Within r2SCAN+rVV10 on rescaled r2SCAN geometries, He trapped at a vacancy of N in Ta₂N (tantalum heminitride) in No. 162 (most stable of the inequivalent N sites, He next to 3 Ta, N vacancy formation counted, references He gas and pure N) (remark: not checked against measurements) is found to have a solution energy (without zero-point energy) of 7.07 eV and a solution energy (with zero-point energy from r2SCAN) of 7.18 eV.

an extra W atom in amorphous SiOₓ with x = 1.5 (charge +3, Fermi level at mid-gap, mean over cells' lowest sites) was studied in DD-PBE0 on r2SCAN geometries (remark: not checked against measurements; the glass is a bond-switching model; the glass settled further in some cells; charge or spin leaves the guest in some cells), where its solution energy (against a free W atom) equals 2.40 eV.

Si interstitial in a-Ti₃₇Al₂₇C₃₆ (atom relaxed after insertion at the largest voids, unweighted mean over sites) was studied in PBEsol on r2SCAN geometries (remark: not checked against measurements; a learned potential made the glass; an estimate, as the glass settled further at some sites), where its solution energy (against bulk Si) equals 0.01 eV.

Within PBE0-D3(BJ) on r2SCAN+rVV10 geometries, one NH3 molecule in amorphous As2Se3 (at one cell's lowest site, centred 2.56 Å from the nearest atom of the undisturbed glass, closest contact N to As 2.50 Å) (remark: not checked against measurements; a learned potential made the glass) is found to have a solution energy (from the free gas, negative if bound) of -0.58 eV.

an extra Ni atom in amorphous Nb2O5 (charge +2, Fermi level at mid-gap, mean over cells' lowest sites) was studied in DD-PBE0 on r2SCAN geometries (remark: not checked against measurements; a learned potential made the glass), where its solution energy (against a free Ni atom) equals -5.78 eV.

Within optB86b-vdW on r2SCAN geometries, Sc on Mo's site in Mo3Al in Pm-3n (remark: not checked against measurements) is found to have a solution energy (against bulk Sc and bulk Mo) of 0.41 eV.

He trapped at a vacancy of Ti in TiAl₃ (titanium trialuminide) in No. 139 (He with 12 Al in its coordination shell, energy to create the vacancy included, uptake from He gas, Ti removed to a pure Ti reservoir) was studied in r²SCAN (remark: not checked against measurements), where its solution energy (without zero-point energy) equals 3.70 eV and its solution energy (with zero-point energy) equals 3.78 eV.

Within r²SCAN, a Mg substitutional on vanadium in V₂N (divanadium nitride) in No. 162 (Δμ_i ≤ 0 and vacancy E_f ≥ 0 as the only bounds on the rich limits, no limits from other compounds) (remark: not checked against measurements) is found to have a solution energy (V-rich, Mg from bulk Mg) of 1.63 eV and a solution energy (N-rich, Mg from bulk Mg) of -0.01 eV.

Within HSE06 on r2SCAN geometries, an extra Ga atom in amorphous HfO2 (charge +2, Fermi level at mid-gap, mean over cells' lowest sites) (remark: not checked against measurements; a learned potential made the glass; charge or spin leaves the guest in some cells) is found to have a solution energy (against a free Ga atom) of -2.36 eV.

Within RPBE on r2SCAN geometries, an In substitutional on N in WN (tungsten mononitride) in No. 221 (remark: not checked against measurements) is found to have a solution energy (against bulk In and N2) of 5.25 eV.

Within RPBE on r2SCAN geometries, Be on Ni's site in Ni2Si in Pnma (the lowest of the inequivalent sites, rich limits set by the pure elements or spontaneous vacancies, ignoring other compounds) (remark: not checked against measurements) is found to have a solution energy (Ni-rich, Be from bulk Be) of 0.81 eV and a solution energy (Si-rich, Be from bulk Be) of 0.04 eV.

Within PBEsol on r2SCAN geometries, Ru on N's site in Ta4N5 in I4/m (the lowest of the inequivalent sites, rich limits set by the pure elements or spontaneous vacancies, ignoring other compounds) (remark: not checked against measurements) is found to have a solution energy (Ta-rich, Ru from bulk Ru) of 1.98 eV and a solution energy (N-rich, Ru from bulk Ru) of 4.25 eV.

Interstitial Ag in NbB2 in P6/mmm was studied in r²SCAN (remark: not checked against measurements; the ideal crystal is unstable in this method; it pushes an atom of B off its site), where its solution energy (against bulk Ag) equals 9.47 eV.

Within DD-PBE0 on r2SCAN geometries, Au interstitial in a-Si₂N₂O (in the 0 charge state, mean over the most stable site of each cell) (remark: not checked against measurements; a learned potential made the glass; charge or spin leaves the guest in some cells) is found to have a solution energy (against a free Au atom) of -0.18 eV.

Within RPBE on r2SCAN geometries, Re on Ni's site in NiAl in Pm-3m (remark: not checked against measurements) is found to have a solution energy (against bulk Re and bulk Ni) of 1.33 eV.

A Sn substitutional on Al in OsAl in No. 221 (Δμ_i ≤ 0 and vacancy E_f ≥ 0 as the only bounds on the rich limits, no limits from other compounds) was studied in optB86b-vdW on r2SCAN geometries (remark: not checked against measurements), where its solution energy (Os-rich, Sn from bulk Sn) equals 1.19 eV and its solution energy (Al-rich, Sn from bulk Sn) equals 1.93 eV.

Within r2SCAN+rVV10 on rescaled r2SCAN geometries, B trapped at a vacancy of Al in Ti₂AlN in No. 194 (vacancy creation plus B insertion beside 6 Al and 6 Ti, B₂H₆ dissociating to supply B and give off H₂, removed Al at the pure element's chemical potential) (remark: not checked against measurements) is found to have a solution energy (without zero-point energy) of 2.32 eV and a solution energy (with zero-point energy from r2SCAN) of 1.91 eV.

Within RPBE on r2SCAN geometries, an Os substitutional on O in IrO₂ (iridium dioxide) in No. 136 (Δμ_i ≤ 0 and vacancy E_f ≥ 0 as the only bounds on the rich limits, no limits from other compounds) (remark: not checked against measurements) is found to have a solution energy (Ir-rich, Os from bulk Os) of 5.57 eV and a solution energy (O-rich, Os from bulk Os) of 6.48 eV.

Within HSE06 on r2SCAN geometries, an extra V atom in amorphous Si3N4 (charge +3, Fermi level at mid-gap, mean over cells' lowest sites) (remark: not checked against measurements; a learned potential made the glass; the guest binds to a flaw of the glass in some cells) is found to have a solution energy (against a free V atom) of -2.67 eV.

A Br interstitial defect in Ti₂N (dititanium nitride) in No. 136 (lowest-energy site, Br coordinated by 8 Ti and 4 N, Br from HBr with H₂ as by-product) was studied in r²SCAN (remark: not checked against measurements), where its solution energy (without zero-point energy) equals 4.42 eV and its solution energy (with zero-point energy) equals 4.43 eV.

Within PBEsol on r2SCAN geometries, Ru on Zr's site in ZrSi2 in Cmcm (remark: not checked against measurements) is found to have a solution energy (against bulk Ru and bulk Zr) of 2.73 eV.

Within RPBE on r2SCAN geometries, a Sn substitutional on C in WC (tungsten monocarbide) in No. 187 (Δμ_i ≤ 0 and vacancy E_f ≥ 0 as the only bounds on the rich limits, no limits from other compounds) (remark: not checked against measurements) is found to have a solution energy (W-rich, Sn from bulk Sn) of 9.24 eV and a solution energy (C-rich, Sn from bulk Sn) of 9.65 eV.

Within optB86b-vdW on r2SCAN geometries, a Fe interstitial defect in RhSi (rhodium monosilicide) in No. 62 (remark: not checked against measurements) is found to have a solution energy (against bulk Fe) of 1.98 eV.

Within RPBE on r2SCAN geometries, an Ir substitutional in W (wolfram) in No. 223 (energetically preferred site among the inequivalent ones) (remark: not checked against measurements) is found to have a solution energy (against bulk Ir) of -0.49 eV.

Within r2SCAN+rVV10 on rescaled r2SCAN geometries, a C interstitial defect in NbN (niobium mononitride) in No. 187 (minimum-energy C_N kick-out configuration, C adjacent to 1 N, N host atoms displaced from lattice sites, C from diamond) (remark: not checked against measurements) is found to have a solution energy (without zero-point energy) of 5.23 eV.

Within optB86b-vdW on r2SCAN geometries, a Sb interstitial defect in WSi₂ (tungsten silicide) in No. 139 (remark: not checked against measurements; may not be converged with the cell's size; it pushes an atom of Si off its site) is found to have a solution energy (against bulk Sb) of 8.45 eV.

W interstitial in a-Si₃N₄ (in the 0 charge state, mean over the most stable site of each cell) was studied in DD-PBE0 on r2SCAN geometries (remark: not checked against measurements; a learned potential made the glass; the guest binds to a flaw of the glass in some cells; the glass settled further in some cells), where its solution energy (against a free W atom) equals -4.53 eV.

Within rev-vdW-DF2 on r2SCAN+rVV10 geometries, one H2O molecule in CaMgSi₂O₆ glass (most favorable site in one cell, center to nearest glass atom 2.2 Å before insertion, shortest contact after insertion 1.43 Å for H–O) (remark: not checked against measurements; a learned potential made the glass; for the intact gas, which may also react with the glass) is found to have a solution energy (from the free gas, negative if bound) of -0.85 eV.

Within r2SCAN+rVV10, one Ar atom in Zr₂Al₂O₇ glass (most favorable site in one cell, center to nearest glass atom 1.58 Å before insertion, shortest contact after insertion 2.54 Å for Ar–O) (remark: not checked against measurements; a learned potential made the glass; bonds of the glass change) is found to have a solution energy (from the free gas, negative if bound) of 2.15 eV and a zero-point correction to the solution energy of 0.03 eV.

Within RPBE on r2SCAN geometries, Re interstitial in a-Ni₅₀Zr₅₀ (atom relaxed after insertion at the largest voids, unweighted mean over sites) (remark: not checked against measurements; a learned potential made the glass) is found to have a solution energy (against bulk Re) of 0.47 eV.

A Sb substitutional on Nb in NbC (niobium(IV) carbide) in No. 225 (Δμ_i ≤ 0 and vacancy E_f ≥ 0 as the only bounds on the rich limits, no limits from other compounds) was studied in r²SCAN (remark: not checked against measurements), where its solution energy (Nb-rich, Sb from bulk Sb) equals 4.78 eV and its solution energy (C-rich, Sb from bulk Sb) equals 4.72 eV.

Within PBEsol on r2SCAN geometries, Sc on Ti's site in Ti2AlC in P63/mmc (remark: not checked against measurements) is found to have a solution energy (against bulk Sc and bulk Ti) of 0.80 eV.